Within PBEsol, hexagonal Co$_{5}$Al [P-62m, no. 189] (+2% biaxial strain in the (0001) plane, other dimensions held) is found to have a ⟨d$_{NN}$⟩ of 2.480 Å, a shortest bond length from Al to its first coordination sphere of 2.506 Å and a maximum first-shell bond length around aluminum of 2.529 Å.

Hf3PO [Cmcm] (on the lattice of Hf3PN) was studied in r2SCAN, where its ⟨d$_{NN}$⟩ equals 2.335 Å and its mean O-site bond distance (CN = 6) equals 2.298 Å.

Sn2MnTe4 [R-3m] (on the lattice of Ge2MnTe4) was studied in r2SCAN+rVV10, where its ⟨d$_{NN}$⟩ equals 2.831 Å and its mean Sn-site bond distance (CN = 3) equals 2.875 Å.

Within PBEsol, Pt7Ge3Si [P-6m2] (on the lattice of Ni7Ge3Si) is found to have a ⟨d$_{NN}$⟩ of 2.370 Å and an avg. 1NN shell distance (Pt site) of 2.529 Å.

monoclinic YGaAl$_{2}$N$_{4}$ [C2/m, no. 12] (on the lattice of InGaAl2N4) was studied in HSE06, where its ⟨d$_{NN}$⟩ equals 2.021 Å and its mean Y-site bond distance (CN = 6) equals 2.261 Å.

Within PBEsol, Ca3CoO [Pm-3m] (spins 120° spiral) is found to have a ⟨d$_{NN}$⟩ of 2.531 Å.

trigonal V$_{3}$WSi$_{2}$C$_{6}$ [P3m1, no. 156] (on the lattice of Nb3WSi2C6) was studied in r2SCAN, where its ⟨d$_{NN}$⟩ equals 1.991 Å and its mean V-site bond distance (CN = 4) equals 2.024 Å.

Within r2SCAN, monoclinic ZrMoSn$_{2}$S$_{8}$ [C2/m, no. 12] (+2.4% uniaxial strain along [100], other dimensions held) is found to have a ⟨d$_{NN}$⟩ of 2.499 Å, a shortest bond length from Mo to its first coordination sphere of 2.434 Å and a maximum first-shell bond length around molybdenum of 2.440 Å.

Within r2SCAN, inverse perovskite Ba$_{3}$GeO [Pnma, no. 62] (+1.2% shear strain between [001] and [100]) is found to have a ⟨d$_{NN}$⟩ of 2.855 Å, a shortest bond length from O to its first coordination sphere of 2.729 Å and a maximum first-shell bond length around oxygen of 2.759 Å.

PuPt2Si2 [P4/nmm] (+1.5% biaxial strain in the (001) plane, other dimensions held) was studied in PBEsol (remark: not the ground state), where its ⟨d$_{NN}$⟩ equals 2.583 Å, its shortest bond length from Pu to its first coordination sphere equals 3.191 Å and its maximum first-shell bond length around plutonium equals 3.284 Å.

Within PBEsol, trigonal LaAu$_{2}$CuGa$_{2}$ [P-3m1, no. 164] (on the lattice of LaAu2AgGa2) is found to have a ⟨d$_{NN}$⟩ of 2.752 Å and a mean Cu-site bond distance (CN = 12) of 2.914 Å.

Within r2SCAN, cubic TaCoSi [F-43m, no. 216] (on the lattice of WCoSi) is found to have a ⟨d$_{NN}$⟩ of 2.390 Å and a mean Ta-site bond distance (CN = 4) of 2.390 Å.

Within HSE06+D3, monoclinic CuNCO [P2$_{1}$/m, no. 11] (+1.5% biaxial strain in the (001) plane, other dimensions held) is found to have a ⟨d$_{NN}$⟩ of 1.357 Å, a shortest bond length from O to its first coordination sphere of 1.178 Å and a maximum first-shell bond length around oxygen of 1.178 Å.

Au5Al [P4/mmm] (+1.6% biaxial strain in the (001) plane, other dimensions held) was studied in r2SCAN, where its ⟨d$_{NN}$⟩ equals 2.761 Å, its shortest bond length from Au to its first coordination sphere equals 2.694 Å and its maximum first-shell bond length around gold equals 3.540 Å.

Within r2SCAN, Hf3Nb3Pt2 [Pmm2] (-4.5% uniaxial strain along [010], other dimensions held) is found to have a ⟨d$_{NN}$⟩ of 2.651 Å, a shortest bond length from Nb to its first coordination sphere of 2.598 Å and a maximum first-shell bond length around niobium of 3.218 Å.

monoclinic Rb$_{2}$I$_{3}$Br [C2/m, no. 12] (on the lattice of K2I3Br) was studied in PBEsol, where its ⟨d$_{NN}$⟩ equals 3.085 Å and its mean Rb-site bond distance (CN = 6) equals 3.530 Å.

Within r2SCAN+D3(BJ), trigonal Sn$_{4}$TeS$_{7}$ [P3m1, no. 156] (+3% biaxial strain in the (0001) plane, other dimensions held) is found to have a ⟨d$_{NN}$⟩ of 2.631 Å, a shortest bond length from Te to its first coordination sphere of 2.883 Å and a maximum first-shell bond length around tellurium of 2.883 Å.

orthorhombic Ba$_{2}$LaAcO$_{4}$Br$_{2}$ [Amm2, no. 38] (on the lattice of Ba2LaAcO4I2) was studied in r2SCAN, where its ⟨d$_{NN}$⟩ equals 2.694 Å and its mean Br-site bond distance (CN = 22) equals 4.150 Å.

orthorhombic Ti$_{2}$Ga [Cmcm, no. 63] (+3% shear strain between [001] and [100]) was studied in r2SCAN, where its ⟨d$_{NN}$⟩ equals 2.718 Å, its shortest bond length from Ti to its first coordination sphere equals 2.705 Å and its maximum first-shell bond length around titanium equals 3.034 Å.

A15 Nb$_{3}$Si (-2.25% biaxial strain in the (001) plane, other dimensions held) was studied in r2SCAN, where its ⟨d$_{NN}$⟩ equals 2.561 Å, its shortest bond length from Nb to its first coordination sphere equals 2.451 Å and its maximum first-shell bond length around niobium equals 3.113 Å.

Ta4Ru2NiAl9 [P4mm] (-4.5% biaxial strain in the (001) plane, other dimensions held) was studied in r2SCAN, where its ⟨d$_{NN}$⟩ equals 2.623 Å, its shortest bond length from Ta to its first coordination sphere equals 2.603 Å and its maximum first-shell bond length around tantalum equals 2.842 Å.

orthorhombic Mg$_{3}$Sn$_{5}$ [Pmmm, no. 47] (on the lattice of In3Sn5) was studied in r2SCAN, where its ⟨d$_{NN}$⟩ equals 3.217 Å and its mean Mg-site bond distance (CN = 12) equals 3.365 Å.

Within r2SCAN, Sc6PSb5 [C2/m] (on the lattice of Sc6PAs5) is found to have a ⟨d$_{NN}$⟩ of 2.647 Å and a mean Sb-site bond distance (CN = 6) of 2.761 Å.

Within r2SCAN, rhombohedral Ni$_{2}$CuSn$_{4}$ [R-3m, no. 166] (on the lattice of Ni2AuSn4) is found to have a ⟨d$_{NN}$⟩ of 2.627 Å and a mean Cu-site bond distance (CN = 8) of 2.743 Å.